Simulation summary

crystal, case, theory, ionisation energy [eV]
GaTe, "two-dimensional crystal, bilayer, one layer rotated by 180°, Te directly above Ga", DFT (LDA), 5.11